Relaxed structures from a DFT study of the C vacancy at the Si core of the Frank partial of vacancy type in SiC (P63mc)

They can include metastable forms and reference structures, such as a clean host or a free molecule. Learned potentials proposed many of the starting structures, and made any amorphous part.

The defect in the perfect supercell (C383Si384, charge -1, net moment 1 μB), relaxed in r2SCAN:
767
Lattice="15.992 -20.1532 0 15.992 20.1532 0 0 0 12.3107" pbc="T T T"
C 17.784 -15.719 0.025
Si 16.001 -15.124 0.023
C 10.663 -13.231 0.004
C 15.995 -13.224 0.008
C 21.324 -13.226 0.007
Si 14.22 -12.603 0.006
Si 19.545 -12.598 0.009
C 8.885 -10.703 0
C 14.216 -10.704 0.004
C 19.547 -10.701 0.006
Si 10.664 -10.082 0.001
Si 15.993 -10.081 0.005
Si 21.322 -10.079 0.004
C 10.661 -8.191 0
C 15.992 -8.19 0.004
C 21.323 -8.189 0.002
Si 7.107 -7.557 0
Si 12.438 -7.561 0.002
Si 17.768 -7.56 0.003
Si 23.099 -7.558 0
C 7.106 -5.662 -0.001
C 12.437 -5.664 0.001
C 17.768 -5.664 0.001
Si 10.66 -5.04 0.001
Si 15.991 -5.041 0.002
Si 21.323 -5.04 -0.001
C 10.66 -3.151 0.001
C 15.991 -3.151 0.001
Si 8.882 -2.519 0
Si 14.214 -2.521 0.001
Si 19.545 -2.52 0
C 8.884 -0.625 0.002
C 14.215 -0.625 0.001
C 19.545 -0.625 0
Si 5.323 0.003 0
Si 10.659 -0.001 0.002
Si 15.991 -0.002 0.001
C 5.331 1.891 0.01
C 10.662 1.887 0.003
C 15.992 1.887 0
C 21.322 1.887 -0.001
C 26.649 1.884 0.001
Si 7.104 2.519 0.005
Si 12.438 2.518 0.002
Si 17.769 2.518 0
Si 23.102 2.517 -0.001
Si 28.438 2.506 0.002
C 7.11 4.415 0.006
C 12.439 4.413 0.001
C 17.77 4.413 0
C 23.101 4.412 0
C 28.432 4.404 0.013
Si 5.329 5.037 0.01
Si 10.661 5.037 0.003
Si 15.993 5.037 0
Si 21.325 5.036 0
Si 26.661 5.03 0.004
C 10.662 6.926 0.002
C 15.993 6.926 -0.001
C 21.324 6.926 0
Si 8.884 7.556 0.004
Si 14.216 7.557 0
Si 19.547 7.557 -0.001
Si 24.881 7.554 0.001
C 8.885 9.451 0.002
Si 10.661 10.075 0
Si 21.323 10.076 -0.001
C 21.322 11.965 -0.001
Si 17.699 -17.636 0.115
Si 15.204 -17.546 1.464
C 13.322 -13.217 1.545
Si 11.551 -12.595 1.542
Si 16.882 -12.596 1.548
C 11.548 -10.699 1.542
C 16.882 -10.699 1.545
C 22.212 -10.701 1.544
Si 7.997 -10.079 1.539
Si 13.327 -10.08 1.542
Si 18.658 -10.079 1.545
C 7.996 -8.189 1.539
C 13.327 -8.19 1.542
C 18.658 -8.188 1.542
C 23.988 -8.189 1.539
Si 9.773 -7.559 1.539
Si 15.104 -7.56 1.542
Si 20.434 -7.558 1.541
Si 25.765 -7.558 1.537
C 9.772 -5.664 1.539
C 15.103 -5.664 1.541
C 20.434 -5.663 1.539
C 25.764 -5.664 1.535
Si 7.994 -5.038 1.538
Si 13.326 -5.041 1.54
Si 18.657 -5.04 1.54
Si 23.988 -5.039 1.536
C 13.326 -3.151 1.54
C 18.656 -3.151 1.539
C 23.987 -3.151 1.535
C 29.318 -3.153 1.529
C 2.65 -3.129 1.527
C 7.994 -3.15 1.538
Si 6.215 -2.516 1.536
Si 11.548 -2.52 1.54
Si 16.88 -2.521 1.539
Si 22.211 -2.52 1.537
Si 27.546 -2.514 1.529
C 6.217 -0.623 1.538
C 11.549 -0.625 1.54
C 16.88 -0.625 1.539
C 22.209 -0.625 1.537
C 27.546 -0.62 1.529
C 0.85 -0.541 1.455
Si 2.648 0.024 1.523
Si 7.992 0 1.54
Si 13.325 -0.002 1.54
Si 18.657 -0.002 1.538
Si 23.989 -0.001 1.536
Si 29.334 0.012 1.514
C 7.998 1.889 1.543
C 13.327 1.887 1.54
C 18.657 1.887 1.538
C 23.987 1.887 1.538
C 29.36 1.897 1.521
Si 9.772 2.518 1.542
Si 15.103 2.518 1.539
Si 20.435 2.518 1.538
Si 25.769 2.516 1.537
C 9.775 4.413 1.542
C 15.104 4.413 1.539
C 20.435 4.413 1.538
C 25.765 4.412 1.541
Si 7.996 5.037 1.544
Si 13.327 5.037 1.54
Si 18.659 5.037 1.538
Si 23.992 5.035 1.539
C 7.997 6.926 1.544
C 13.328 6.926 1.539
C 18.658 6.926 1.538
C 23.989 6.925 1.54
Si 6.219 7.557 1.546
Si 11.55 7.557 1.54
Si 16.882 7.558 1.538
Si 22.214 7.557 1.539
C 11.551 9.451 1.539
C 16.881 9.452 1.536
C 22.212 9.452 1.538
Si 7.996 10.075 1.541
Si 13.327 10.077 1.537
Si 18.658 10.078 1.537
C 13.327 11.964 1.535
C 18.656 11.966 1.535
Si 15.104 12.599 1.533
Si 20.431 12.601 1.536
C 15.103 14.492 1.529
C 20.428 14.498 1.535
Si 13.326 15.117 1.531
Si 18.648 15.131 1.531
Si 16.86 17.687 1.495
C 15.1 -15.67 1.578
Si 13.328 -15.106 1.552
Si 18.664 -15.111 1.553
C 18.662 -13.219 1.553
C 2.706 1.898 1.587
Si 4.454 2.526 1.555
C 4.452 4.42 1.553
Si 15.987 -20.121 3.032
C 16.001 -18.243 3.072
Si 17.777 -17.629 3.096
C 17.772 -15.731 3.093
Si 15.994 -15.097 3.102
C 10.662 -13.228 3.081
C 15.999 -13.21 3.095
C 21.325 -13.224 3.087
Si 14.218 -12.595 3.084
Si 19.546 -12.594 3.089
C 8.884 -10.702 3.078
C 14.215 -10.699 3.083
C 19.547 -10.698 3.086
Si 10.662 -10.078 3.08
Si 15.993 -10.079 3.084
Si 21.323 -10.078 3.083
C 10.661 -8.189 3.079
C 15.992 -8.189 3.082
C 21.323 -8.188 3.08
Si 7.107 -7.556 3.077
Si 12.438 -7.559 3.08
Si 17.769 -7.559 3.081
Si 23.1 -7.558 3.078
C 7.105 -5.662 3.076
C 12.437 -5.664 3.079
C 17.768 -5.663 3.079
C 23.099 -5.663 3.075
Si 5.326 -5.034 3.074
Si 10.66 -5.04 3.078
Si 15.991 -5.041 3.079
Si 21.322 -5.04 3.077
Si 26.654 -5.037 3.071
C 10.66 -3.151 3.078
C 15.991 -3.151 3.079
C 21.322 -3.151 3.076
C 5.325 -3.147 3.073
C 26.653 -3.149 3.069
Si 3.545 -2.508 3.067
Si 8.882 -2.519 3.077
Si 14.214 -2.521 3.079
Si 19.545 -2.52 3.077
Si 24.878 -2.518 3.072
C 3.544 -0.619 3.067
C 8.883 -0.624 3.079
C 14.214 -0.625 3.079
C 19.545 -0.625 3.077
C 24.878 -0.624 3.073
C 30.207 -0.616 3.06
Si 5.324 0.004 3.076
Si 10.659 -0.001 3.079
Si 15.991 -0.002 3.078
Si 21.323 -0.001 3.076
Si 26.66 0.002 3.068
C 5.345 1.891 3.092
C 10.662 1.888 3.081
C 15.992 1.887 3.078
C 21.322 1.888 3.077
C 26.664 1.889 3.071
Si 7.112 2.519 3.087
Si 12.438 2.518 3.079
Si 17.769 2.518 3.077
Si 23.102 2.518 3.076
Si 28.459 2.518 3.06
C 7.112 4.415 3.085
C 12.44 4.413 3.079
C 17.77 4.413 3.077
C 23.1 4.413 3.078
C 28.432 4.415 3.084
Si 5.333 5.039 3.088
Si 10.662 5.037 3.081
Si 15.993 5.037 3.078
Si 21.325 5.037 3.077
Si 26.658 5.034 3.08
C 10.662 6.926 3.08
C 15.993 6.926 3.077
C 21.323 6.926 3.077
Si 8.884 7.557 3.082
Si 14.216 7.558 3.078
Si 19.547 7.558 3.077
Si 24.879 7.555 3.079
C 8.885 9.452 3.08
C 14.216 9.452 3.076
C 19.546 9.453 3.075
Si 10.662 10.075 3.078
Si 15.993 10.078 3.075
Si 21.323 10.077 3.076
C 10.662 11.963 3.075
C 15.992 11.966 3.072
C 21.321 11.966 3.075
Si 12.438 12.597 3.073
Si 17.768 12.602 3.072
C 12.437 14.489 3.07
C 17.767 14.497 3.07
Si 15.992 15.131 3.061
C 15.992 17.023 3.05
Si 14.214 17.646 3.062
Si 15.109 -17.628 4.609
C 15.106 -15.734 4.635
Si 13.331 -15.118 4.622
Si 18.657 -15.116 4.63
C 13.328 -13.226 4.623
C 18.66 -13.224 4.629
Si 11.552 -12.598 4.62
Si 16.884 -12.592 4.632
C 11.55 -10.702 4.619
C 16.883 -10.697 4.627
C 22.212 -10.701 4.622
Si 7.997 -10.078 4.617
Si 13.328 -10.08 4.621
Si 18.658 -10.077 4.624
C 7.995 -8.189 4.616
C 13.327 -8.19 4.62
C 18.658 -8.188 4.621
C 23.988 -8.189 4.616
Si 9.773 -7.559 4.618
Si 15.104 -7.56 4.621
Si 20.434 -7.558 4.619
Si 25.765 -7.557 4.614
C 9.771 -5.663 4.617
C 15.103 -5.664 4.619
C 20.434 -5.663 4.616
C 25.764 -5.663 4.611
Si 7.994 -5.038 4.616
Si 13.326 -5.041 4.618
Si 18.657 -5.04 4.617
Si 23.988 -5.039 4.613
C 7.994 -3.15 4.615
C 13.326 -3.151 4.618
C 18.656 -3.151 4.616
C 23.987 -3.151 4.612
C 2.662 -3.146 4.607
C 29.318 -3.148 4.603
Si 6.214 -2.517 4.613
Si 11.548 -2.52 4.617
Si 16.88 -2.521 4.617
Si 22.211 -2.519 4.614
Si 27.543 -2.517 4.607
C 0.884 -0.613 4.582
C 6.217 -0.624 4.615
C 11.549 -0.625 4.618
C 16.879 -0.625 4.617
C 22.211 -0.625 4.614
C 27.543 -0.624 4.608
Si 2.661 0.006 4.609
Si 7.993 0 4.618
Si 13.325 -0.002 4.618
Si 18.657 -0.001 4.616
Si 23.99 -0.001 4.612
Si 29.323 0.004 4.601
C 2.67 1.893 4.636
C 8.001 1.888 4.625
C 13.327 1.887 4.618
C 18.657 1.887 4.616
C 23.991 1.888 4.613
C 29.324 1.891 4.611
Si 4.445 2.52 4.627
Si 9.774 2.518 4.622
Si 15.103 2.518 4.617
Si 20.434 2.518 4.615
Si 25.774 2.517 4.61
C 4.445 4.416 4.627
C 9.775 4.413 4.62
C 15.104 4.413 4.617
C 20.435 4.413 4.616
C 25.766 4.413 4.618
Si 7.997 5.037 4.623
Si 13.327 5.037 4.618
Si 18.659 5.037 4.616
Si 23.991 5.036 4.617
C 7.998 6.926 4.622
C 13.328 6.926 4.617
C 18.658 6.926 4.616
C 23.989 6.925 4.618
Si 6.219 7.557 4.625
Si 11.55 7.557 4.618
Si 16.882 7.558 4.615
Si 22.213 7.557 4.616
C 11.551 9.451 4.617
C 16.881 9.452 4.614
C 22.211 9.452 4.615
Si 7.996 10.075 4.619
Si 13.328 10.077 4.615
Si 18.658 10.078 4.614
C 13.328 11.965 4.612
C 18.657 11.966 4.612
Si 15.104 12.601 4.609
Si 20.433 12.599 4.614
C 15.104 14.496 4.602
C 20.432 14.492 4.613
Si 13.327 15.119 4.606
Si 18.654 15.121 4.61
Si 16.876 17.647 4.594
Si 26.653 -5.039 6.149
C 26.652 -3.152 6.146
Si 3.55 -2.516 6.148
Si 24.877 -2.519 6.15
C 3.553 -0.624 6.149
C 30.206 -0.625 6.141
Si 0 0.003 6.13
Si 26.655 -0.001 6.147
C 15.992 11.965 6.149
C 12.438 14.489 6.146
C 17.768 14.491 6.149
Si 15.991 15.118 6.143
C 15.991 17.003 6.135
Si 14.214 17.636 6.142
C 15.99 -18.263 6.158
Si 17.767 -17.637 6.172
C 17.771 -15.74 6.17
Si 15.992 -15.122 6.176
C 10.663 -13.229 6.158
C 15.994 -13.229 6.169
C 21.324 -13.227 6.164
Si 14.217 -12.601 6.164
Si 19.545 -12.599 6.167
C 8.885 -10.702 6.156
C 14.216 -10.704 6.161
C 19.547 -10.702 6.163
Si 10.663 -10.081 6.158
Si 15.993 -10.082 6.165
Si 21.322 -10.079 6.161
C 10.661 -8.19 6.157
C 15.992 -8.19 6.161
C 21.323 -8.189 6.157
Si 7.107 -7.558 6.155
Si 12.438 -7.561 6.159
Si 17.768 -7.56 6.159
Si 23.099 -7.559 6.155
C 7.106 -5.663 6.154
C 12.437 -5.664 6.157
C 17.768 -5.664 6.157
C 23.099 -5.664 6.152
Si 5.328 -5.037 6.153
Si 10.66 -5.04 6.156
Si 15.991 -5.041 6.157
Si 21.322 -5.04 6.154
C 10.66 -3.151 6.156
C 15.991 -3.151 6.156
C 21.321 -3.151 6.153
C 5.329 -3.15 6.152
Si 8.882 -2.519 6.155
Si 14.214 -2.521 6.156
Si 19.545 -2.52 6.155
C 8.884 -0.625 6.157
C 14.214 -0.625 6.156
C 19.544 -0.625 6.154
C 24.875 -0.625 6.15
Si 5.328 0 6.155
Si 10.66 -0.002 6.157
Si 15.991 -0.002 6.156
Si 21.322 -0.001 6.152
C 5.333 1.889 6.166
C 10.663 1.887 6.16
C 15.992 1.887 6.156
C 21.322 1.887 6.153
C 26.655 1.887 6.151
Si 7.107 2.518 6.163
Si 12.438 2.518 6.158
Si 17.769 2.518 6.155
Si 23.101 2.518 6.152
Si 28.437 2.516 6.152
C 7.109 4.413 6.162
C 12.44 4.413 6.157
C 17.77 4.413 6.155
C 23.101 4.413 6.155
C 28.433 4.412 6.161
Si 5.33 5.036 6.166
Si 10.662 5.037 6.159
Si 15.993 5.037 6.155
Si 21.325 5.037 6.155
Si 26.658 5.034 6.158
C 10.663 6.926 6.158
C 15.993 6.926 6.155
C 21.324 6.926 6.155
Si 8.885 7.556 6.16
Si 14.216 7.557 6.155
Si 19.547 7.557 6.154
Si 24.88 7.555 6.157
C 8.886 9.451 6.158
C 14.216 9.451 6.154
C 19.546 9.452 6.153
Si 10.662 10.075 6.155
Si 15.992 10.077 6.152
Si 21.323 10.076 6.154
C 10.662 11.963 6.152
C 21.322 11.964 6.153
Si 12.439 12.596 6.15
Si 17.769 12.598 6.151
Si 15.104 -17.644 7.715
C 15.105 -15.749 7.715
Si 13.332 -15.126 7.706
Si 18.654 -15.124 7.712
C 13.329 -13.233 7.702
C 18.658 -13.231 7.706
Si 11.554 -12.602 7.699
Si 16.878 -12.612 7.713
C 11.551 -10.705 7.697
C 16.88 -10.709 7.704
C 22.212 -10.702 7.699
Si 7.998 -10.079 7.695
Si 13.329 -10.084 7.7
Si 18.656 -10.083 7.702
C 7.996 -8.19 7.694
C 13.327 -8.192 7.698
C 18.656 -8.191 7.698
C 23.988 -8.19 7.694
Si 9.773 -7.56 7.696
Si 15.103 -7.561 7.698
Si 20.433 -7.56 7.696
Si 25.765 -7.559 7.691
C 9.772 -5.665 7.695
C 15.102 -5.664 7.696
C 20.433 -5.664 7.694
C 25.764 -5.666 7.688
Si 7.995 -5.039 7.694
Si 13.326 -5.041 7.696
Si 18.657 -5.041 7.695
Si 23.988 -5.04 7.69
C 2.665 -3.152 7.687
C 7.995 -3.151 7.693
C 13.326 -3.152 7.695
C 18.656 -3.151 7.694
C 23.986 -3.152 7.689
C 29.316 -3.154 7.681
Si 6.216 -2.518 7.692
Si 11.548 -2.52 7.695
Si 16.88 -2.521 7.695
Si 22.21 -2.52 7.691
Si 27.541 -2.521 7.686
C 0.889 -0.634 7.658
C 6.219 -0.624 7.694
C 11.549 -0.626 7.696
C 16.88 -0.625 7.695
C 22.208 -0.626 7.691
C 27.538 -0.628 7.686
Si 2.663 -0.001 7.69
Si 7.993 -0.001 7.696
Si 13.326 -0.002 7.695
Si 18.657 -0.002 7.693
Si 23.986 -0.002 7.688
Si 29.319 -0.005 7.684
C 2.663 1.885 7.711
C 7.996 1.888 7.701
C 13.328 1.887 7.696
C 18.657 1.887 7.693
C 23.984 1.887 7.689
C 29.317 1.881 7.691
Si 4.437 2.516 7.707
Si 9.771 2.518 7.699
Si 15.104 2.518 7.695
Si 20.436 2.518 7.693
Si 25.764 2.516 7.689
C 4.443 4.412 7.704
C 9.774 4.413 7.698
C 15.105 4.413 7.695
C 20.435 4.413 7.694
C 25.768 4.411 7.696
Si 7.995 5.036 7.7
Si 13.327 5.037 7.695
Si 18.659 5.037 7.694
Si 23.993 5.035 7.695
C 7.997 6.926 7.699
C 13.328 6.926 7.695
C 18.658 6.926 7.693
C 23.99 6.925 7.695
Si 6.219 7.555 7.702
Si 11.55 7.557 7.696
Si 16.881 7.557 7.693
Si 22.214 7.556 7.694
C 11.55 9.451 7.694
C 16.881 9.452 7.691
C 22.212 9.451 7.693
Si 7.996 10.075 7.697
Si 13.327 10.075 7.692
Si 18.658 10.076 7.692
C 13.326 11.963 7.689
C 18.657 11.964 7.69
Si 15.103 12.595 7.687
Si 20.434 12.596 7.692
C 15.102 14.487 7.681
C 20.434 14.489 7.691
Si 13.326 15.114 7.684
Si 18.656 15.116 7.689
Si 16.878 17.631 7.676
C 15.993 -18.289 9.239
C 10.665 -13.233 9.237
C 21.324 -13.228 9.241
Si 14.22 -12.614 9.245
Si 19.545 -12.6 9.243
C 8.886 -10.704 9.234
C 14.217 -10.711 9.239
C 19.547 -10.702 9.239
Si 10.665 -10.084 9.236
Si 15.992 -10.084 9.24
Si 21.322 -10.079 9.237
C 10.662 -8.193 9.235
C 15.991 -8.192 9.237
C 21.323 -8.189 9.235
Si 7.107 -7.558 9.233
Si 12.438 -7.561 9.236
Si 17.768 -7.561 9.236
Si 23.099 -7.559 9.233
C 7.107 -5.664 9.232
C 12.437 -5.665 9.235
C 17.768 -5.664 9.234
C 23.099 -5.664 9.23
Si 5.329 -5.038 9.23
Si 10.66 -5.041 9.234
Si 15.991 -5.041 9.235
Si 21.322 -5.04 9.232
Si 26.652 -5.042 9.226
C 5.33 -3.151 9.23
C 10.66 -3.152 9.234
C 15.991 -3.151 9.234
C 21.322 -3.152 9.231
C 26.649 -3.157 9.223
Si 3.55 -2.516 9.229
Si 8.882 -2.519 9.233
Si 14.214 -2.521 9.234
Si 19.545 -2.52 9.232
Si 24.875 -2.521 9.227
C 3.556 -0.623 9.228
C 8.884 -0.625 9.235
C 14.215 -0.626 9.234
C 19.545 -0.626 9.232
C 24.868 -0.628 9.226
C 30.203 -0.633 9.219
Si 5.327 0.002 9.234
Si 10.659 -0.002 9.235
Si 15.992 -0.002 9.233
Si 21.322 -0.002 9.231
Si 26.646 -0.004 9.223
C 5.324 1.889 9.248
C 10.662 1.887 9.236
C 15.992 1.887 9.233
C 21.322 1.887 9.231
C 26.643 1.884 9.224
Si 7.101 2.518 9.242
Si 12.438 2.518 9.235
Si 17.77 2.518 9.233
Si 23.101 2.517 9.231
Si 28.428 2.508 9.23
C 7.108 4.413 9.239
C 12.439 4.413 9.234
C 17.77 4.413 9.233
C 23.101 4.412 9.233
C 28.437 4.402 9.242
Si 5.327 5.033 9.244
Si 10.661 5.037 9.236
Si 15.993 5.037 9.233
Si 21.326 5.036 9.233
Si 26.663 5.029 9.238
C 10.662 6.925 9.235
C 15.993 6.926 9.232
C 21.324 6.925 9.233
Si 8.884 7.556 9.237
Si 14.216 7.557 9.233
Si 19.547 7.557 9.232
Si 24.882 7.553 9.235
C 8.885 9.451 9.235
C 14.216 9.451 9.231
C 19.546 9.452 9.231
Si 10.661 10.075 9.233
Si 15.992 10.076 9.23
Si 21.324 10.075 9.232
C 10.661 11.963 9.23
C 15.992 11.963 9.227
C 21.323 11.963 9.231
Si 12.438 12.595 9.228
Si 17.769 12.596 9.229
C 12.437 14.487 9.224
C 17.768 14.488 9.227
Si 15.989 15.111 9.221
C 15.988 16.991 9.212
Si 14.213 17.63 9.22
Si 15.999 20.139 9.198
Si 17.758 -17.648 9.262
C 17.775 -15.751 9.25
Si 15.991 -15.166 9.276
C 15.991 -13.254 9.254
C 0.907 -0.668 10.702
Si 16.881 17.623 10.747
C 15.129 -15.836 10.829
Si 13.355 -15.165 10.793
Si 18.657 -15.123 10.793
C 13.339 -13.254 10.781
C 18.659 -13.227 10.78
Si 11.561 -12.613 10.777
Si 16.881 -12.603 10.782
C 11.554 -10.711 10.775
C 16.882 -10.703 10.777
C 22.212 -10.701 10.776
Si 7.998 -10.079 10.772
Si 13.329 -10.084 10.776
Si 18.657 -10.081 10.777
C 7.996 -8.19 10.772
C 13.327 -8.192 10.774
C 18.657 -8.19 10.775
C 23.988 -8.19 10.772
Si 9.773 -7.56 10.773
Si 15.103 -7.561 10.775
Si 20.434 -7.559 10.774
Si 25.765 -7.558 10.77
C 9.772 -5.664 10.773
C 15.103 -5.664 10.774
C 20.434 -5.664 10.772
C 25.764 -5.665 10.767
Si 7.994 -5.039 10.771
Si 13.326 -5.041 10.773
Si 18.657 -5.041 10.773
Si 23.988 -5.04 10.769
C 2.668 -3.159 10.764
C 7.995 -3.151 10.771
C 13.326 -3.152 10.773
C 18.656 -3.151 10.772
C 23.986 -3.152 10.768
C 29.313 -3.157 10.758
Si 6.216 -2.517 10.77
Si 11.548 -2.52 10.773
Si 16.88 -2.521 10.772
Si 22.211 -2.52 10.77
Si 27.536 -2.526 10.762
C 6.218 -0.624 10.772
C 11.549 -0.625 10.773
C 16.88 -0.626 10.772
C 22.209 -0.626 10.77
C 27.518 -0.64 10.758
Si 2.653 0.006 10.766
Si 7.992 0 10.774
Si 13.326 -0.002 10.773
Si 18.657 -0.002 10.771
Si 23.988 -0.003 10.768
Si 29.292 -0.018 10.759
C 2.636 1.892 10.809
C 7.996 1.888 10.777
C 13.327 1.887 10.773
C 18.657 1.887 10.771
C 23.987 1.886 10.77
C 29.265 1.858 10.76
Si 4.416 2.518 10.794
Si 9.771 2.518 10.775
Si 15.104 2.518 10.772
Si 20.436 2.518 10.771
Si 25.769 2.514 10.77
C 4.443 4.413 10.784
C 9.774 4.413 10.775
C 15.104 4.413 10.772
C 20.435 4.413 10.771
C 25.767 4.41 10.774
Si 7.995 5.036 10.777
Si 13.327 5.037 10.773
Si 18.659 5.037 10.771
Si 23.993 5.034 10.773
C 7.997 6.926 10.776
C 13.328 6.925 10.772
C 18.658 6.926 10.771
C 23.99 6.924 10.773
Si 6.218 7.556 10.778
Si 11.55 7.557 10.774
Si 16.882 7.557 10.771
Si 22.214 7.556 10.772
C 11.55 9.451 10.772
C 16.881 9.452 10.77
C 22.212 9.451 10.771
Si 7.996 10.075 10.774
Si 13.327 10.076 10.77
Si 18.658 10.077 10.77
C 13.326 11.963 10.768
C 18.657 11.964 10.768
Si 15.103 12.596 10.767
Si 20.434 12.596 10.769
C 15.102 14.488 10.762
C 20.435 14.488 10.768
Si 13.325 15.114 10.763
Si 18.658 15.114 10.766
Si 15.107 -17.865 10.905
Si 15.939 -20.027 12.11
C 23.099 -5.664 12.308
Si 5.327 -5.035 12.308
Si 26.653 -5.04 12.306
C 21.322 -3.151 12.309
C 26.651 -3.154 12.305
C 5.328 -3.148 12.307
Si 3.548 -2.51 12.303
Si 24.876 -2.52 12.306
C 3.549 -0.618 12.304
C 24.872 -0.627 12.307
C 30.182 -0.641 12.284
Si 21.323 -0.002 12.309
Si 26.652 -0.003 12.304
C 14.216 9.451 12.309
C 19.546 9.452 12.309
Si 15.992 10.077 12.308
C 10.661 11.963 12.309
C 15.992 11.964 12.306
Si 12.438 12.596 12.307
Si 17.768 12.599 12.307
C 12.437 14.488 12.304
C 17.767 14.492 12.304
Si 15.99 15.12 12.3
C 15.986 17.003 12.287
Si 14.211 17.638 12.295
